Task: estimate the r2SCAN+rVV10 with HSE06 band edges result for Te vacancy in Zn3TeSe2 (Cc) (in the growth that favours it most).
Answer: formation energy with Fermi level at valence band top (charge +2) 0.33 eV, formation energy with Fermi level at valence band top (charge +1) 1.81 eV and formation energy with Fermi level at valence band top (charge 0) 2.38 eV

Q: What does r2SCAN+rVV10 with HSE06 band edges give for Nb at the Hf position (Nb_Hf) in KAgHfTe2Se (P2_1/m, no. 11) (in the growth that favours it most)?
A: The formation energy with Fermi level in mid gap is 0.49 eV.

Task: estimate the r2SCAN+rVV10 result for CrP2S7 (C2, no. 5).
Answer: theoretical layer band gap 0.00 eV and theoretical layer gap of one spin 2.26 eV

Q: What does r2SCAN give for the (001) surface of LaPt2Ge2 (P21/c) (ending in Ge over LaPtGe)?
A: The outer atoms move out from slab middle (Ge) is -0.01 Å.

Task: estimate the r2SCAN result for the (01-1) surface of BiMgO(AsO4) (P-1) (ending in O over O, from the bulk band edges).
Answer: ionization energy 8.1 eV

Q: What does r2SCAN+rVV10 with HSE06 band edges give for F on Se's site in Mg2TeSe (I-42d) (in the growth that favours it most)?
A: The formation energy with Fermi level at valence band top (charge +1) is -0.46 eV, the formation energy with Fermi level at valence band top (charge 0) is 1.84 eV and the formation energy with Fermi level at valence band top (charge -1) is 4.47 eV.

Task: estimate the r2SCAN result for Na2AgAs(100) surface (Cmcm, no. 63) (Na-terminated, with AgAs beneath, from the bulk band edges).
Answer: electron affinity 1.8 eV

Task: estimate the r2SCAN result for a (110)-oriented surface of forsterite (Mg2SiO4) (terminated by 2 O, with SiO beneath).
Answer: filled surface states above valence top 2.14 eV, empty surface states below conduction bottom 1.50 eV and tensile surface stress averaged over directions -0.5 N/m

Task: estimate the r2SCAN result for the (310) surface of Bi12SiO20 (I23) (ending in Bi (out of Bi2O3) over half a plane of O, 3 O, half a plane of O, O, BiO3 (out of Bi2O3) and Bi2O).
Answer: tensile surface stress averaged over directions 0.2 N/m

Q: What does r2SCAN give for TlNiO3 (Pnma)?
A: The nearest neighbours (Ni–O) is 1.94 Å and the nearest neighbours (Tl–O) is 2.21 Å.

Task: estimate the DD-RSH-CAM result for Ga at the Ge position (Ga_Ge) in BaGeSiS4 (P2_1/m, no. 11).
Answer: transition level above valence band (+1/-1) 2.22 eV and transition level below conduction band (+1/-1) 1.78 eV

Task: estimate the HSE06 result for the C-vacancy pair (C_N–V_B) in BN (F-43m, no. 216) (remark: C_N–v_B(+1) can rearrange into a lower defect; C_N–v_B can rearrange into a lower defect).
Answer: transition level above valence band (+1/0) 0.15 eV and transition level below conduction band (+1/0) 5.65 eV

Q: What does r2SCAN give for Ta diffusing interstitially in La2O3 (P-3m1, no. 164) (hexagonal, charge state +2, unpaired electrons: 3)?
A: The migration barrier (within the (0 0 1) plane) is 2.17 eV.

Q: What does r2SCAN give for Sc5Rh4Si10(100) surface (P4/mbm, no. 127) (Si-terminated, with Rh and ScSi2 beneath and, on the other side, Sc-terminated, with Si beneath)?
A: The mean surface energy is 1.70 J/m² and the mean tensile surface stress averaged over directions is 1.3 N/m.

Task: estimate the r2SCAN+rVV10 result for Nb2WSeS5 (Cm).
Answer: layer thickness between outermost nuclei 3.26 Å, layer strain when freed 0.0 %, layer spacing in the crystal 6.16 Å and shortest contact between layers 3.46 Å

Q: What does r2SCAN+rVV10 with HSE06 band edges give for a P-site vacancy (V_P) in Sr2ZnP2 (Cmc2_1, no. 36) (site 4a at 0 0.44 0.8) (remark: further charges may be stable)?
A: The zero phonon line (electron capture at charge +2) is 0.97 eV, the relaxation energy (electron capture at charge +2) is 0.28 eV, the mean phonon energy (electron capture at charge +2) is 20 meV, the lower bound on the Huang Rhys factor (electron capture at charge +2) is 14.2, the classical barrier to nonradiative capture (electron capture at charge +2) is 0.43 eV and the emission peak if radiative (electron capture at charge +2) is 0.69 eV.